Calculated properties

Within r2SCAN+rVV10, BaSnSb [P-6m2] is found to have a volume-normalized absorption cross section of a small nanosphere in water (400–700 nm) of 14 μm²/μm³ and a volume-normalized absorption cross section of a small nanosphere in water (700–1350 nm) of 12 μm²/μm³. Within r2SCAN, MgAu4Zn2Al [R-3m] is found to have a volume-normalized absorption cross section of a small nanosphere in water (400–700 nm) of 9.0 μm²/μm³ and a volume-normalized absorption cross section of a small nanosphere in water (700–1350 nm) of 2.8 μm²/μm³. Within r2SCAN, CaRh2In9 [P6/mmm] is found to have a volume-normalized absorption cross section of a small nanosphere in water (400–700 nm) of 12 μm²/μm³ and a volume-normalized absorption cross section of a small nanosphere in water (700–1350 nm) of 2.8 μm²/μm³. Sc3CS2 [C2/m] was studied in r2SCAN, where its volume-normalized absorption cross section of a small nanosphere in water (400–700 nm) equals 9.4 μm²/μm³ and its volume-normalized absorption cross section of a small nanosphere in water (700–1350 nm) equals 18 μm²/μm³. Within r2SCAN, HfPdAg [P4/nmm] is found to have a volume-normalized absorption cross section of a small nanosphere in water (400–700 nm) of 12 μm²/μm³ and a volume-normalized absorption cross section of a small nanosphere in water (700–1350 nm) of 6.8 μm²/μm³. Within r2SCAN, Sc4GaAlN2 [P-6m2] is found to have a volume-normalized absorption cross section of a small nanosphere in water (400–700 nm) of 22 μm²/μm³ and a volume-normalized absorption cross section of a small nanosphere in water (700–1350 nm) of 7.2 μm²/μm³. Within r2SCAN, MgPt2B [P6222] is found to have a volume-normalized absorption cross section of a small nanosphere in water (400–700 nm) of 20 μm²/μm³ and a volume-normalized absorption cross section of a small nanosphere in water (700–1350 nm) of 6.5 μm²/μm³. Ir3Ga2S2 [R-3m] was studied in r2SCAN, where its volume-normalized absorption cross section of a small nanosphere in water (400–700 nm) equals 13 μm²/μm³ and its volume-normalized absorption cross section of a small nanosphere in water (700–1350 nm) equals 3.1 μm²/μm³.